Calculated properties

compound  symmetry  case  theory  result
Mg2ZrN2  P-3m1  -1% uniaxial strain along [0001]  DFT (LDA)  average DOS within approximately ±0.2 eV of the Fermi level 0.246 states/eV per atom
MgInCu3Ag  R3m, No. 160  -  DFT-r2SCAN  average DOS within approximately ±0.2 eV of the Fermi level 0.411 states/eV per atom
TiW2  P-3m1  -  MS1  average DOS within approximately ±0.2 eV of the Fermi level 1.026 states/eV per atom; mean Fermi velocity ⟨vF⟩ 3.825 10⁵ m/s
Zr2W3N5  P-6m2  -  LDA (VWN)  average DOS within approximately ±0.2 eV of the Fermi level 0.298 states/eV per atom